* amorphous oxide of In and Ga in the atomic ratio 1:5, Ga atom (with a share of the trapped electrons; neighbours O at 1.87, 1.88 and 1.91 Å; nearest metal Ga at 2.38 Å; 4.16 Å from the defect) at interstitial H (charge -1; as a hydroxyl; nearest metals Ga at 2.6 Å, Ga at 2.6 Å, Ga at 2.8 Å, Ga at 2.8 Å and In at 3.0 Å): HSE06 on r2SCAN geometries (remark: such values missed their lab check; a learned potential made the glass; the structure isn't a minimum in HSE06; metals trap two of the electrons, and in HSE06 such forms are almost never as stable as charge +1; includes a lasting rearrangement of the glass; the sign means little, as η is near 1) gallium-71 quadrupolar coupling C_Q -18.4 MHz, EFG tensor asymmetry 0.88